Within ωB97M-V/SMD//B3LYP-D4 with no outer waters, aqueous-phase [Rh(C₅H₇O₂)(H₂O)₄]2+ (octahedral, singlet, ligand bound by 2 carbonyl O; ligand, in any protonation state: acetylacetonate) is found to have an intrinsic atomic orbital charge on Rh of 1.39 e, an intrinsic atomic orbital charge on the acetylacetonate ligand of -0.27 e, a mean intrinsic atomic orbital charge per water ligand of 0.22 e and an intrinsic atomic orbital charge on the most positive H of 0.452 e.

Within ωB97M-V/SMD//B3LYP-D4 with no outer waters, [Rh(C₃H₂O₄)(H₂O)₄]⁺(aq) (octahedral, singlet, ligand bound by 2 carboxyl O; ligand, in any protonation state: malonate) is found to have an intrinsic atomic orbital charge on Rh of 1.39 e, an intrinsic atomic orbital charge on the malonate ligand of -1.26 e, a mean intrinsic atomic orbital charge per water ligand of 0.22 e and an intrinsic atomic orbital charge on the most positive H of 0.451 e.